First-principles data

We ran DFT-PBEsol on beta-WB (Cmcm) (-2.4% uniaxial strain along [010]) and found that its density of electronic states g(E) within roughly 0.2 eV on either side of the Fermi level is 0.383 states/eV per atom, its average Fermi velocity is 6.839 10⁵ m/s, its strain energy is 7.878 meV per atom and its uniaxial tensile stress (negative in compression) is -10.72 GPa. We ran DFT-PBEsol on MgCoNi2C (magnesium cobalt nickel carbide) (#123) and found that its density of electronic states g(E) within roughly 0.2 eV on either side of the Fermi level is 0.691 states/eV per atom, its Hill shear modulus is 91.63 GPa, its polycrystalline Young's modulus (Hill) is 238.8 GPa, its elastic modulus C11 is 358.9 GPa, its elastic modulus C12 is 120.1 GPa and its elastic modulus C13 is 107.6 GPa. We ran MVS on ZrNi4Ag intermetallic (#216) and found that its density of electronic states g(E) within roughly 0.2 eV on either side of the Fermi level is 0.680 states/eV per atom. When Nb5MoSn2 intermetallic (#115) is calculated with HISS+SOC, the density of electronic states g(E) within roughly 0.2 eV on either side of the Fermi level is 0.694 states/eV per atom. When K3NaN4Br2 (Cm) is calculated with DFT-HSE06, the density of electronic states g(E) within roughly 0.2 eV on either side of the Fermi level is 0.326 states/eV per atom. We ran OFR2 on Zr3Au (P4/mmm) and found that its density of electronic states g(E) within roughly 0.2 eV on either side of the Fermi level is 0.743 states/eV per atom and its average Fermi velocity is 2.891 10⁵ m/s. When As1 Mg2 Ni4 P3 (#38) is calculated with DFT (LDA), the density of electronic states g(E) within roughly 0.2 eV on either side of the Fermi level is 0.418 states/eV per atom. We ran AM05 on Ti3CuN (titanium copper nitride) (#194) (on the lattice of Ti3AuN) and found that its density of electronic states g(E) within roughly 0.2 eV on either side of the Fermi level is 0.865 states/eV per atom. We ran DFT-PBEsol on LaNiO3 (Imma) and found that its density of electronic states g(E) within roughly 0.2 eV on either side of the Fermi level is 0.367 states/eV per atom. When La2Rh2Ag intermetallic (#10) (-2.4% biaxial strain in the (001) plane) is calculated with r²SCAN+SOC, the density of electronic states g(E) within roughly 0.2 eV on either side of the Fermi level is 0.512 states/eV per atom. We ran DFT (LDA) on Zr5Sn intermetallic (#65) (remark: doubtful: the average over energy may be far from the value at the Fermi level itself, and can even change the other way) and found that its density of electronic states g(E) within roughly 0.2 eV on either side of the Fermi level is 1.100 states/eV per atom. We ran AM05 on La2ScSnN (lanthanum scandium tin nitride) (#123) (on the lattice of La2YSnN) and found that its density of electronic states g(E) within roughly 0.2 eV on either side of the Fermi level is 0.912 states/eV per atom. We ran DFT-HSE06 on MoP2 (Cmc21) (+4.5% shear strain between [001] and [010]) and found that its density of electronic states g(E) within roughly 0.2 eV on either side of the Fermi level is 0.116 states/eV per atom, its strain energy is 15.86 meV per atom and its τ_shear is 7.816 GPa. When Al3 N2 Sb1 (#119) is calculated with DFT-HSE06, the density of electronic states g(E) within roughly 0.2 eV on either side of the Fermi level is 0.289 states/eV per atom. When YHfZn2 intermetallic (#123) is calculated with r²SCAN+SOC, the density of electronic states g(E) within roughly 0.2 eV on either side of the Fermi level is 0.636 states/eV per atom and the average Fermi velocity is 2.772 10⁵ m/s. We ran DFT-HSE06 on As1 Ge1 Ti1 (#107) and found that its density of electronic states g(E) within roughly 0.2 eV on either side of the Fermi level is 0.262 states/eV per atom, its average Fermi velocity is 7.892 10⁵ m/s, its Hill shear modulus is 114.9 GPa, its polycrystalline Young's modulus (Hill) is 261.5 GPa, its elastic modulus C11 is 240.1 GPa and its elastic modulus C12 is 77.37 GPa.